First-principles data

1. Tl$_{2}$SeBr$_{6}$ in I4/m, (1 0 1) facet, slab thickness = 11.8 Å: HSE06 ionization energy 7.18 eV
2. ordered PbS$_{0.25}$Se$_{0.75}$ in C2/m, (0 1 0) facet, slab thickness = 4.3 Å: HISS ionization energy 5.40 eV
3. VYbO$_{4}$ in I4$_{1}$/amd, (1 1 0) facet, slab thickness = 9.9 Å: r2SCAN (remark: doubtful; 4f levels left out) ionization energy 8.01 eV
4. CuCdAlS3 in Cm, (010) surface, 5.7 Å film: PBEsol ionization energy 5.29 eV
5. ThSrBr$_{6}$ in Pmma, freestanding sheet, 2-layer slab: rVV10 ionization energy 6.73 eV
6. ordered AlP$_{0.25}$As$_{0.75}$ in P3m1, (11$\bar{2}$0) facet, slab thickness = 7.9 Å: SCAN+rVV10 ionization energy 5.86 eV
7. Ba2MgS2I2 in I4/mmm, (100) surface, 9.9 Å film: PBEsol ionization energy 5.03 eV
8. CuSrAs in P6$_{3}$/mmc, (11$\bar{2}$0) facet, slab thickness = 4.2 Å: PBEsol ionization energy 3.56 eV
9. GaAlSSe2 in Cc, (010) surface, 11.5 Å film: PBEsol+D3(BJ) ionization energy 5.73 eV
10. BiSbSe$_{2}$Te in R3m, freestanding sheet, 2-layer slab: PBEsol+D3 (remark: doubtful) ionization energy 5.23 eV
11. LaAgOSe in P4/nmm, (100) surface, 8.2 Å film: HISS ionization energy 4.36 eV
12. ordered GaAs$_{0.5}$Sb$_{0.5}$ in I$\bar{4}$2d, (1 1 0) facet, slab thickness = 4.2 Å: HSE06 ionization energy 5.42 eV
13. ordered Cd$_{0.5}$Zn$_{0.5}$S$_{0.5}$Se$_{0.5}$ in Pmn2$_{1}$, (1 0 0) facet, slab thickness = 8.1 Å: HSE06 ionization energy 6.58 eV
14. Ag$_{2}$GeTe$_{3}$ in Cmc2$_{1}$, (0 1 0) facet, slab thickness = 7.6 Å: HSE06 ionization energy 5.57 eV
15. RbScHgBr6 in P312, (11-20) surface, 14.1 Å film: PBEsol ionization energy 6.89 eV
16. SnSSe in C2/c, freestanding sheet, 3-layer slab: HSE06+D3 ionization energy 6.85 eV
17. Tl$_{2}$KBr$_{3}$ in Immm, (0 1 0) facet, slab thickness = 6.5 Å: r2SCAN ionization energy 5.66 eV
18. ordered Hg$_{0.75}$Zn$_{0.25}$S in Cm, (0 1 0) facet, slab thickness = 4.0 Å: r2SCAN ionization energy 5.88 eV
19. K4BeP2 in R-3m, (11-20) surface, 13.8 Å film: HSE06 ionization energy 2.99 eV
20. Zr$_{2}$HfS$_{3}$Se$_{3}$ in R3, freestanding sheet, 3-layer slab: rev-vdW-DF2 (remark: doubtful) ionization energy 6.02 eV
21. CrBr2 in P42/mnm, (001) surface, 3.7 Å film: r²SCAN+rVV10 ionization energy 5.52 eV
22. ZnAs$_{2}$F$_{12}$ in P$\bar{1}$, freestanding sheet, 2-layer slab: r2SCAN ionization energy 11.26 eV
23. La2AsSb in P63/mmc, (11-20) surface, 11.0 Å film: HSE06 ionization energy 3.58 eV
24. KAsF$_{6}$ in C2/m, (0 1 0) facet, slab thickness = 15.4 Å: r2SCAN ionization energy 10.03 eV